Relaxed structures from a DFT study of the gas-phase protolysis InCl2I + HI → InClI2 + HCl

They can include metastable forms and fragments. Learned potentials proposed many of the starting structures.

The products' complex (2 Cl, 1 H, 2 I and 1 In atoms, singlet), relaxed in ωB97X-D3(BJ):
6
pbc="F F F"
In 0.146 0.106 -0.807
Cl -2.141 -0.126 -0.4
Cl 0.399 -0.191 1.97
I 1.058 2.52 -1.086
I 1.425 -2.007 -1.607
H -0.887 -0.303 1.93

The reactants' complex (2 Cl, 1 H, 2 I and 1 In atoms, singlet), relaxed in ωB97X-D3(BJ):
6
pbc="F F F"
In 0.616 0.111 -0.602
Cl -1.369 0.754 -1.621
Cl 1.954 1.83 0.17
I 1.691 -2.182 -1.185
I -0.756 -0.506 1.95
H -2.136 -0.006 1.288
